Simulation summary

Q: What does HISS give for Sb2InSn (P4/mmm) (-3% biaxial strain in the (001) plane)?
A: The avg. in-plane stress (+ = tension) is -6.027 GPa.

Q: What does DFT-PBEsol give for Cu2SrO2 (I4_1/amd) ((110)-plane biaxial strain: +1%) (remark: doubtful)?
A: The avg. in-plane stress (+ = tension) is 1.481 GPa.

Task: estimate the DFT-r2SCAN result for ZnCu3Ni4 (I4/mmm) (biaxially strained by -2.4% in the (100) plane, cell otherwise fixed).
Answer: avg. in-plane stress (+ = tension) -12.47 GPa

Q: What does DFT-PBEsol give for Mg4Ba4AsP3O2 (Amm2) ((010)-plane biaxial strain: -4.5%)?
A: The avg. in-plane stress (+ = tension) is -7.357 GPa.

Q: What does DFT-r2SCAN give for CdSe (cadmium selenide) (P4_2/mnm) (biaxially strained by +4.5% in the (100) plane, cell otherwise fixed)?
A: The avg. in-plane stress (+ = tension) is 4.124 GPa.

Task: estimate the DFT-r2SCAN result for Cd3MgO4 (Pmmm) ((001)-plane biaxial strain: +3%).
Answer: avg. in-plane stress (+ = tension) 6.755 GPa

Task: estimate the DFT-PBEsol result for InBi (P4/nmm) (-2.4% biaxial strain in the (100) plane).
Answer: avg. in-plane stress (+ = tension) -1.071 GPa

Q: What does DFT-HSE06 give for Ba3IrO6 (C2/m) (+2.4% biaxial strain in the (010) plane)?
A: The avg. in-plane stress (+ = tension) is 3.119 GPa.

Q: What does DFT-r2SCAN give for calcium ferrite-type CaAl2O4 (biaxially strained by +3% in the (001) plane, cell otherwise fixed)?
A: The avg. in-plane stress (+ = tension) is 12.58 GPa.

Q: What does DFT-HSE06 give for YbRbSe2 (R-3m) (biaxially strained by +1% in the (0001) plane, cell otherwise fixed) (remark: doubtful: two programs disagree under PBEsol)?
A: The avg. in-plane stress (+ = tension) is 0.961 GPa.

Q: What does DFT-PBEsol give for Pt5Yb (Cm) ((001)-plane biaxial strain: -1%)?
A: The avg. in-plane stress (+ = tension) is -3.544 GPa.

Q: What does DFT-r2SCAN give for TiHf3C2S2 (P-3m1) ((0001)-plane biaxial strain: +1.2%)?
A: The avg. in-plane stress (+ = tension) is 4.354 GPa.

Q: What does r²SCAN+D3(BJ) give for GaTlSeTe (P-6m2) (biaxially strained by -4.5% in the (0001) plane, cell otherwise fixed)?
A: The avg. in-plane stress (+ = tension) is -3.489 GPa.

Q: What does DFT-PBEsol give for stannite Cu2CdGeSe4 (I-42m) (-1% biaxial strain in the (001) plane) (remark: doubtful)?
A: The avg. in-plane stress (+ = tension) is -0.614 GPa.

Task: estimate the DFT-PBEsol result for zeta′-SnAu5 ((0001)-plane biaxial strain: -1.5%).
Answer: avg. in-plane stress (+ = tension) -3.445 GPa

Q: What does DFT-PBEsol give for Al4In2PSb5 (Cm) ((001)-plane biaxial strain: -3.6%)?
A: The avg. in-plane stress (+ = tension) is -4.448 GPa.

Task: estimate the DFT-PBEsol result for AlCo3Ti2 (P4/mmm) (biaxially strained by -2.25% in the (001) plane, cell otherwise fixed).
Answer: avg. in-plane stress (+ = tension) -9.384 GPa

Q: What does DFT-r2SCAN give for WTeO6 (P6/mmm) (+2.4% biaxial strain in the (11-20) plane)?
A: The avg. in-plane stress (+ = tension) is 10.34 GPa.

Q: What does DFT-PBEsol give for La4Mg4N4SO3 (Cm) (biaxially strained by +4.5% in the (001) plane, cell otherwise fixed)?
A: The avg. in-plane stress (+ = tension) is 7.057 GPa.

Task: estimate the MS-B86bl result for AlCo2Ta2 (P4/mbm) (biaxially strained by +3% in the (001) plane, cell otherwise fixed).
Answer: avg. in-plane stress (+ = tension) 11.67 GPa

Q: What does DFT-PBEsol give for SnNb3C (Cmcm) ((100)-plane biaxial strain: +3%)?
A: The avg. in-plane stress (+ = tension) is 5.769 GPa.

Task: estimate the DFT-PBEsol result for D019 Fe3Ga (P63/mmc) (+3% biaxial strain in the (0001) plane).
Answer: avg. in-plane stress (+ = tension) 9.372 GPa

Task: estimate the r²SCAN+rVV10 result for Pt3Fe (I4/mmm) ((001)-plane biaxial strain: +0.75%).
Answer: avg. in-plane stress (+ = tension) 2.170 GPa

Task: estimate the DFT-r2SCAN result for AgAuS4 (P2/c) (biaxially strained by +3% in the (001) plane, cell otherwise fixed).
Answer: avg. in-plane stress (+ = tension) 2.418 GPa

Q: What does r²SCAN-L give for GaPdY (P-62m) (biaxially strained by -2.4% in the (0001) plane, cell otherwise fixed)?
A: The avg. in-plane stress (+ = tension) is -6.067 GPa.

Task: estimate the DFT-HSE06 result for Pt4UB (P6/mmm) (biaxially strained by +1.5% in the (11-20) plane, cell otherwise fixed).
Answer: avg. in-plane stress (+ = tension) 6.614 GPa

Q: What does DFT-r2SCAN give for VTi3O8 (C222) (biaxially strained by -2.25% in the (100) plane, cell otherwise fixed)?
A: The avg. in-plane stress (+ = tension) is -10.12 GPa.

Task: estimate the DFT-PBEsol result for YbNaCs2Cl6 (Fm-3m) ((001)-plane biaxial strain: +2.4%) (remark: 4f levels left out).
Answer: avg. in-plane stress (+ = tension) 0.983 GPa

Q: What does DFT-r2SCAN give for Ga2In2SeTe3 (R3m) (biaxially strained by -3.6% in the (0001) plane, cell otherwise fixed)?
A: The avg. in-plane stress (+ = tension) is -4.256 GPa.

Task: estimate the DFT-r2SCAN result for InGaZnO4 (IGZO) (R3m) (biaxially strained by +3% in the (11-20) plane, cell otherwise fixed).
Answer: avg. in-plane stress (+ = tension) 10.52 GPa

Q: What does DFT-PBEsol give for Cd5SSeTe3 (Cm) (+4.5% biaxial strain in the (001) plane)?
A: The avg. in-plane stress (+ = tension) is 1.843 GPa.

Q: What does r²SCAN+rVV10 give for C4H16B5NO11 (P1) (+0.75% biaxial strain in the (001) plane)?
A: The avg. in-plane stress (+ = tension) is 0.220 GPa.